First-principles data

Formula, Space group, Case, Method, Remark, Result
InGa2AlO6, "Cm, no. 8", -, MACE-MPA-0 (machine-learned potential), -, heat of formation -2.20 eV/atom
NbSnSe2Te2, "P2/m, no. 10", under biaxial strain of -4.5% in the (001) plane, DFT (r2SCAN), -, calculated electronic band gap 0.00 eV
Sn2PbSi5, "Pm, no. 6", -, GFN1-xTB (tight binding), -, bulk modulus 67 GPa
ordered FeAs0.5Sb0.5, "Amm2, no. 38", under biaxial strain of +2% in the (001) plane, DFT (PBEsol), -, unit-cell parameter a 5.074 Å; b 11.57 Å; c 6.242 Å; density ρ 8.385 g cm⁻³; avg. NN distance rNN 2.422 Å; min. As–1NN distance 2.344 Å
ordered HfS1.75Se0.25, "R3m, no. 160", -, DFT (PBE), doubtful, low-frequency dielectric constant 48.0
WTiS3Se, "P3m1, no. 156", -, PBE+D3(BJ), -, density ρ 6.098 g cm⁻³; avg. NN distance rNN 2.430 Å; unit-cell parameter a 3.245 Å; c 12.14 Å; ⟨d⟩ from the Ti site to its 6 NNs 2.462 Å
HfTiV2O8, "Cmm2, no. 35", -, DFT (PBE), -, unit-cell parameter a 6.526 Å; b 6.651 Å; c 6.045 Å; density ρ 5.775 g cm⁻³; avg. NN distance rNN 1.897 Å; min. V–1NN distance 1.798 Å
CsRbFe4As4, "C2/m, no. 12", FM state, DFT (PBEsol), -, density of states within about 0.2 eV of the Fermi energy 0.836 states/eV per atom; DOS spin polarization near EF -65.22 %; largest local spin magnetic moment μ_spin 0.856 Bohr magnetons
In2GaAl3N6, "Cm, no. 8", -, PBE+D4, doubtful, hole eff. mass (directional harmonic avg.) 1.152 mₑ
LiBiO3, "R-3c, no. 167", -, SevenNet-0 (machine-learned potential), without LO-TO splitting, top zone-centre optical mode 573 cm⁻¹
Rb2Sr8Si3S5, Fmm2, -, RPBE, doubtful: it includes the strain energy of another functional's geometry, heat of formation -0.90 eV/atom
Ti4Nb2CN, "P-3m1, no. 164", -, DFT (PBE), -, density of states within about 0.2 eV of the Fermi energy 0.997 states/eV per atom
ordered PbS0.2Te0.8, "I4/mmm, no. 139", -, DFT (PBE), -, unit-cell parameter a 4.583 Å; c 32.25 Å; density ρ 7.739 g cm⁻³; avg. NN distance rNN 3.154 Å
ordered Sn0.2Si0.8C, "Imm2, no. 44", -, PET-MAD-S 1.6 (machine-learned potential), -, heat of formation -0.06 eV/atom
SrCaCu2O4, "I4/mmm, no. 139", -, PW91, -, density of states within about 0.2 eV of the Fermi energy 0.191 states/eV per atom
monoclinic HfO2, -, "+2% uniaxial deformation along [010], cell otherwise fixed", DFT (PBE), -, avg. NN distance rNN 2.107 Å; min. O–1NN distance 2.072 Å